When BaCaAl2Bi4 (Imma) is calculated with PET-OMAD-S (machine-learned potential), the bulk modulus B_0 is 33 GPa. When Y3PdNiCuAl3 (P-6, #174) is calculated with hybrid DFT (HSE06), the bulk modulus B_0 is 90 GPa.